Simulation summary

Task: estimate the LAK on r2SCAN geometries result for a Ga atom (with a share of the trapped electrons; neighbours O at 1.90, 1.93 and 1.94 Å; nearest metal Ga at 2.63 Å; 1.68 Å from the defect) at an O vacancy (charge 0; the missing O was bonded to 3 Ga; nearest metals Ga at 1.6 Å, Ga at 1.7 Å, Ga at 2.3 Å, Ga at 3.2 Å and Ga at 3.3 Å) in amorphous Ga-Zn-O with Ga:Zn = 5:1 (remark: such values missed their lab check; a learned potential made the glass; includes a lasting rearrangement of the glass).
Answer: C_Q(⁷¹Ga) -17.2 MHz and asymmetry parameter of the nuclear quadrupole interaction 0.37

Q: What does r2SCAN give for a Ga atom (bonded to 4 O; 3.49 Å from the defect) at an O vacancy (charge +2; the missing O was bonded to 1 In, 1 Ga and 1 Zn; nearest metals Ga at 2.2 Å, In at 2.5 Å, Zn at 2.6 Å, In at 3.1 Å and Ga at 3.5 Å) in amorphous multicomponent oxide with In, Ga and Zn cations in a mole ratio of 3:2:1 (remark: such values missed their lab check; a learned potential made the glass)?
A: The C_Q(⁷¹Ga) is -23.6 MHz and the asymmetry parameter of the nuclear quadrupole interaction is 0.18.

Task: estimate the HSE06 on r2SCAN geometries result for a Ga atom (bonded to 4 O; 2.65 Å from the defect) at interstitial H (charge +1; as a hydroxyl; nearest metals Zn at 2.2 Å, Zn at 2.5 Å, Ga at 2.7 Å, Zn at 2.7 Å and Ga at 2.8 Å) in amorphous Ga-Zn-O with Ga:Zn = 1:1 (remark: such values missed their lab check; a learned potential made the glass; includes a lasting rearrangement of the glass).
Answer: C_Q(⁷¹Ga) -26.0 MHz

Task: estimate the r2SCAN result for a Ga atom (bonded to 4 O; to 5 O without the defect; 2.29 Å from the defect) at an O vacancy holding one H (charge -1; as H on metal; the missing O was bonded to 1 In and 3 Ga; nearest metals Ga at 1.4 Å, Ga at 2.0 Å, Ga at 2.3 Å, In at 3.1 Å and Ga at 3.3 Å) in amorphous In-Ga oxide (In:Ga = 1:2) (remark: such values missed their lab check; a learned potential made the glass; metals trap two of the electrons, and in HSE06 such forms are almost never as stable as charge +1).
Answer: C_Q(⁷¹Ga) 27.2 MHz and asymmetry parameter of the nuclear quadrupole interaction 0.41

Task: estimate the r2SCAN result for a Ga atom (with a share of the trapped electrons; neighbours O at 1.92, 1.96 and 1.98 Å; nearest metal In at 2.78 Å; 1.61 Å from the defect) at an O vacancy (charge 0; the missing O was bonded to 3 In and 1 Ga; nearest metals Ga at 1.6 Å, In at 1.8 Å, In at 2.6 Å, In at 2.7 Å and Ga at 3.2 Å) in amorphous multicomponent oxide with In, Ga and Zn cations in a mole ratio of 1:4:1 (remark: such values missed their lab check; a learned potential made the glass).
Answer: C_Q(⁷¹Ga) -19.9 MHz and asymmetry parameter of the nuclear quadrupole interaction 0.36

Q: What does HSE06 on r2SCAN geometries give for a Ga atom (bonded to 5 O; 2.40 Å from the defect) at interstitial H (charge +1; as a hydroxyl; nearest metals Ga at 2.4 Å, Ga at 2.5 Å, Ga at 2.7 Å, Ga at 2.7 Å and In at 3.5 Å) in amorphous In-Ga-O with In:Ga = 1:5 (remark: such values missed their lab check; a learned potential made the glass; includes a lasting rearrangement of the glass)?
A: The C_Q(⁷¹Ga) is -15.7 MHz.

Q: What does LAK on r2SCAN geometries give for a Ga atom (bonded to 4 O; 3.76 Å from the defect) at interstitial H (charge -1; as a hydroxyl; nearest metals Zn at 2.5 Å, Zn at 2.5 Å, Ga at 2.6 Å, Ga at 2.6 Å and Ga at 2.9 Å) in amorphous In-Ga-Zn oxide (In:Ga:Zn = 1:2:1) (remark: such values missed their lab check; a learned potential made the glass; metals trap two of the electrons, and in HSE06 such forms are almost never as stable as charge +1; includes a lasting rearrangement of the glass)?
A: The C_Q(⁷¹Ga) is 14.1 MHz.

Q: What does LAK on r2SCAN geometries give for a Ga atom (bonded to 4 O; 3.65 Å from the defect) at interstitial H (charge -1; as H on metal; nearest metals In at 1.9 Å, In at 2.0 Å, Ga at 3.0 Å, Ga at 3.2 Å and In at 3.4 Å) in amorphous In-Ga-Zn oxide (In:Ga:Zn = 2:3:1) (remark: such values missed their lab check; a learned potential made the glass; the structure isn't a minimum in HSE06; usually not the lowest form at this charge)?
A: The C_Q(⁷¹Ga) is 12.5 MHz.

Q: What does LAK on r2SCAN geometries give for a Ga atom (bonded to 4 O at 1.84 to 1.90 Å) (the lower in coupling of 2 such) in am-Ga2O3 (defect-free quenched configuration #7) (remark: such values missed their lab check; a learned potential made the glass; the sign means little, as η is near 1)?
A: The C_Q(⁷¹Ga) is -14.7 MHz.

Q: What does r2SCAN give for a Ga atom (bonded to 4 O; 3.64 Å from the defect) at an O vacancy holding two H (charge 0; as two H on metals; the missing O was bonded to 3 Ga; nearest metals Ga at 1.6 Å, Ga at 2.1 Å, Ga at 2.4 Å, In at 3.3 Å and Ga at 3.4 Å) in amorphous In-Ga-O with In:Ga = 1:1 (remark: such values missed their lab check; a learned potential made the glass; includes a lasting rearrangement of the glass)?
A: The C_Q(⁷¹Ga) is 16.6 MHz and the asymmetry parameter of the nuclear quadrupole interaction is 0.42.

Task: estimate the LAK on r2SCAN geometries result for a Ga atom (bonded to 4 O at 1.79 to 1.89 Å) (the lower in coupling of 2 such) in amorphous Ga-Zn-O with Ga:Zn = 2:1 (defect-free quenched configuration #3) (remark: such values missed their lab check; a learned potential made the glass; the sign means little, as η is near 1).
Answer: C_Q(⁷¹Ga) -21.2 MHz

Task: estimate the r2SCAN with semicore states result for a Ga atom (bonded to 4 O at 1.80 to 1.88 Å) in amorphous multicomponent oxide with In, Ga and Zn cations in a mole ratio of 1:3:6 (defect-free quenched configuration #7) (remark: such values missed their lab check; a learned potential made the glass).
Answer: C_Q(⁷¹Ga) -15.9 MHz